crystal  symmetry  case  method  remark  result
K2Sr8Te9 (0001) surface  #166  -  HSE06, as a correction to r²SCAN+rVV10  -  HSE06 ionization potential of the most stable surface 1.61 eV; electron affinity χ calculated with HSE06 -0.89 eV
TlBa2AlS4 (011) surface  #62  -  HSE06, with the vacuum from r²SCAN+rVV10  -  HSE06 ionization potential of the most stable surface 5.95 eV
LiBaTeF (102) surface  #129  -  HSE06, as a correction to r²SCAN+rVV10  -  HSE06 ionization potential of the most stable surface 4.78 eV; electron affinity χ calculated with HSE06 1.39 eV
LiCdInS3 (001) surface  #12  -  HSE06, as a correction to r²SCAN+rVV10  -  HSE06 ionization potential of the most stable surface 7.07 eV; electron affinity χ calculated with HSE06 4.65 eV
LaO(NO3)  #54  (010) face  HSE06, with the vacuum from r²SCAN  -  HSE06 ionization potential of the most stable surface 9.18 eV; electron affinity χ calculated with HSE06 4.42 eV
Ba4Sr3O2(O2)5 (001) surface  #12  -  HSE06, as a correction to r²SCAN  the crystal distorts in a learned potential  HSE06 ionization potential of the most stable surface 2.12 eV; electron affinity χ calculated with HSE06 -1.30 eV
GeAsS3Cl (001) surface  #12  -  HSE06, as a correction to r²SCAN+rVV10  -  HSE06 ionization potential of the most stable surface 6.89 eV; electron affinity χ calculated with HSE06 3.98 eV
Mg3Sc2Al8Te8S10 (0001) surface  #166  -  HSE06, as a correction to r²SCAN+rVV10  -  HSE06 ionization potential of the most stable surface 7.81 eV; electron affinity χ calculated with HSE06 5.10 eV
HgCdGeS4 (001) surface  #82  -  HSE06, as a correction to r²SCAN+rVV10  -  HSE06 ionization potential of the most stable surface 6.44 eV; electron affinity χ calculated with HSE06 3.97 eV
Cr3Ti2WO16  P21/m  (001) surface  HSE06, as a correction to r²SCAN+rVV10  -  HSE06 ionization potential of the most stable surface 9.57 eV; electron affinity χ calculated with HSE06 6.69 eV
Sc4C3 (100) surface  #220  -  HSE06, as a correction to r²SCAN+rVV10  -  HSE06 ionization potential of the most stable surface 3.19 eV; electron affinity χ calculated with HSE06 2.22 eV
ordered HgIn0.5GaAl0.5S4 (100) surface  #3  -  HSE06, as a correction to r²SCAN+rVV10  about 0.7 eV less on a face of like energy  HSE06 ionization potential of the most stable surface 7.48 eV; electron affinity χ calculated with HSE06 4.68 eV
Rb3LuH6 (101) surface  #14  -  HSE06, as a correction to r²SCAN  about 1.0 eV more on a face of like energy  HSE06 ionization potential of the most stable surface 4.66 eV; electron affinity χ calculated with HSE06 0.49 eV
CsSc3Ta2W2O16 (100) surface  #13  -  HSE06, as a correction to r²SCAN  -  HSE06 ionization potential of the most stable surface 4.19 eV; electron affinity χ calculated with HSE06 -0.76 eV
Th2FeNiSb2 (110) surface  #122  -  HSE06, as a correction to r²SCAN+rVV10  -  HSE06 ionization potential of the most stable surface 3.64 eV; electron affinity χ calculated with HSE06 2.81 eV
Cs3Pb4CuF12 (112) surface  #71  -  HSE06, as a correction to r²SCAN  a learned potential puts a cut that couldn't be used 0.11 J/m² lower  HSE06 ionization potential of the most stable surface 5.10 eV; electron affinity χ calculated with HSE06 1.27 eV
half-Heusler ScRhTe (110) surface  -  -  HSE06, as a correction to r²SCAN+rVV10  -  HSE06 ionization potential of the most stable surface 3.62 eV; electron affinity χ calculated with HSE06 2.56 eV